First-principles data

- CuScS2 [P3m1]: r2SCAN+rVV10 net magnetic moment μ 0.00 μ_B/atom
- ScAsO3 [Pnma]: HSE06 theoretical bandgap energy 3.21 eV
- YAl3O6 [C2/c]: r2SCAN mass density 4.14 g/cc, energy above the convex hull of competing phases 42 meV atom⁻¹, atomisation energy per atom 6.64 eV atom⁻¹
- CsYMnSe3 [Cmcm], transition: Néel: HSE06 fit to orders, Monte Carlo (remark: from a model that lacks a coupling along its rows) antiferromagnetic ordering temperature T_N by HSE06 total-energy mapping 61 K